When tetragonal As₂MnRbRu (#119) is calculated with r2SCAN meta-GGA, the mean interband ε2 from 800 to 2500 nm is 10.
We ran r2SCAN meta-GGA on tetragonal Ni₂PdPt (#123) and found that its mean interband ε2 from 800 to 2500 nm is 39.
We ran r2SCAN meta-GGA on orthorhombic Ga₂MgSr (#62) and found that its mean interband ε2 from 800 to 2500 nm is 28.
When monoclinic Si₄W₃Y₂ (#14) is calculated with r2SCAN meta-GGA, the mean interband ε2 from 800 to 2500 nm is 35.
We ran r2SCAN meta-GGA on monoclinic CaSn₂Zn₂ (#11) and found that its mean interband ε2 from 800 to 2500 nm is 21.
We ran r2SCAN meta-GGA on rhombohedral NSZr₆ (#155) and found that its mean interband ε2 from 800 to 2500 nm is 36.
We ran r2SCAN meta-GGA on orthorhombic Ag₄Au₃Ga (#71) and found that its mean interband ε2 from 800 to 2500 nm is 31.
When trigonal Ga₃PtSc₂ (#156) is calculated with r2SCAN meta-GGA, the mean interband ε2 from 800 to 2500 nm is 24.